Task: estimate the r2SCAN ΔSCF on r2SCAN+rVV10 geometries result for a surface Hf atom (bonded to 6 O, and to N of the adsorbate; 3.3 Å below the adsorbate-free surface's top heavy atom) beside intact adsorbed NF3 on amorphous HfO2 with 6.7 OH per nm² (coverage 0.84 per nm²) (remark: its lab check passed, but had no case like this; one small patch, and a learned potential made the glass; less sure for a transition metal in a compound).
Answer: Hf 4f7/2 core-level shift with respect to the substrate line 0.27 eV, ΔBE_initial(Hf 4f7/2) vs. substrate peak 0.17 eV and screening component of the substrate-referenced hafnium 4f7/2 binding-energy shift 0.10 eV